Simulation summary

[RPBE on r2SCAN geometries] hydroxylated monoclinic HfO2(-111), with 2.3 terminal OH and 2.3 bridging OH per nm², then modified (OH replaced by F: 3.1 per nm²), recoil ejection of F from the surface, kick along the outward normal to the F atom, which has 2 F-Hf bonds to the surface and lies 0.81 Å below the highest atom, 1.31 nm² cell at 0 K (remark: not checked against measurements): unrelaxed removal energy of neutral F (all atoms fixed) = 6.56 eV
[RPBE on r2SCAN geometries] initially bare Mo(110), then modified (added N: 4.8 per nm²), recoil ejection of Mo from the surface, kick along the outward normal to the Mo atom, which has 10 Mo-Mo and 2 Mo-N bonds to the surface and lies 0.94 Å below the highest atom, 0.84 nm² cell at 0 K (remark: the same calculation in r2SCAN missed its lab check on differences between elements' cohesive energies): unrelaxed removal energy of neutral Mo (all atoms fixed) = 8.09 eV
[RPBE on r2SCAN geometries] (110)-oriented tungsten with 3.5 × 10¹⁴ chlorine atoms/cm² added to its bare surface, recoil ejection of WCl from the surface, kick along the outward normal to the group WCl as a whole with ligands that it shared with its neighbours, which has 10 W-W and 2 Cl-W bonds to the surface and whose W lies 1.91 Å below the highest atom, 0.85 nm² cell at 0 K (remark: the same calculation in r2SCAN missed its lab check on differences between elements' cohesive energies): energy required to fully detach neutral WCl without re-optimisation of either fragment = 9.72 eV
[r²SCAN] fluorinated α-Al2O3(0001) with 5.1 terminal F and 5.1 bridging F per nm², recoil ejection of AlF2 from the surface, outward normal recoil on the AlF2 moiety as a whole, bridging ligands shared with neighbours included, surface coordination 2 Al-O/2 F-Al, Al 1.61 Å down from the highest atom, 1.37 nm² surface cell, 0 K (remark: not checked against measurements): energy required to fully detach neutral AlF2 without re-optimisation of either fragment = 10.96 eV
[HSE06 on r2SCAN geometries] H-passivated Si(110) (initially one H per top-layer Si) with HCl added at a coverage of 1.6 nm⁻², recoil ejection of H from the surface, H knocked outward at 0° to the surface normal, starting 1.12 Å below the highest atom, 1 H-Si bond to the substrate, 1.25 nm² supercell at 0 K (remark: the same calculation in r2SCAN missed its lab check on differences between elements' cohesive energies): unrelaxed removal energy of neutral H (all atoms fixed) = 3.67 eV
[PBEsol on r2SCAN geometries] amorphous SiO2 with surface densities of 2.1 OSi(CH3)3 per nm² and 2.1 OH per nm², recoil ejection of OH from the surface, 1.45 nm² cell, 0 K, initial velocity along the outward normal given to the whole OH unit, which is anchored by 1 O-Si bond and whose O sits 4.09 Å below the top atom (remark: not checked against measurements; a learned potential made the glass): energy required to fully detach neutral OH without re-optimisation of either fragment = 6.37 eV
[r2SCAN+rVV10 on r2SCAN geometries] Si0.5Ge0.5(100)-(2×1), with one H on each dimer atom, then modified (added O: 19.6 per nm²), recoil ejection of SiO from the surface, kick along the outward normal to the group SiO as a whole with ligands that it shared with its neighbours, which has 2 Si-O, 1 Si-Ge and 1 O-Si bonds to the surface and whose Si lies 4.75 Å below the highest atom, 1.22 nm² cell at 0 K (remark: not checked against measurements): energy required to fully detach neutral SiO without re-optimisation of either fragment = 12.37 eV
[r2SCAN+rVV10 on r2SCAN geometries] β-Si3N4(10-10), initially bare, with 2 N replaced by 3 O at 3.0 per nm², recoil ejection of SiO from the surface, Si at z_top − 0.88 Å (z_top = highest atom), SiO kicked as one unit along the outward normal with its shared ligands, bonded to the surface via 2 Si-N, 1 Si-O and 1 O-Si, A = 1.32 nm², T = 0 K (remark: not checked against measurements): energy required to fully detach neutral SiO without re-optimisation of either fragment = 14.06 eV